First-principles data

## Ga3Al2P2Sb3 (I-4m2)
revPBE0 results
theoretical minimum direct band gap: 1.586 eV

## Zn₂CoFe₅ (No. 55)
BEEF-vdW results
electronic density of states near the Fermi level (within about 0.4 eV): 0.684 states/eV per atom
spin polarization near the Fermi level: -47.68 %
max. atomic spin moment ms: 2.550 μ_B

## Al₂PtCo (No. 4), uniaxially strained by -1.5% along [100]
PBEsol+DMFT results
maximum PM-phase persistent d-shell moment: 0.412 μ_B
largest instantaneous d-shell magnetic moment: 1.382 μ_B
effective mass enhancement: 1.557

## Y2Ag2Cd3 (C2/m)
DFT (LDA) results
electronic density of states near the Fermi level (within about 0.2 eV): 0.662 states/eV per atom